GaSb [F-43m, no. 216], Zn_Ga at the Ga core of the 90° Shockley partial dislocation, Burgers vector 1/6⟨112⟩, line along ⟨110⟩, glide plane (111), core structure: glide set, with the double-period reconstruction, one defect per 17.3 Å of line; r²SCAN; nearest-neighbour distance of Zn in the bulk, charge state -1: 2.62 Å; Löwdin charge of Zn in the bulk, charge state -1: 1.17 e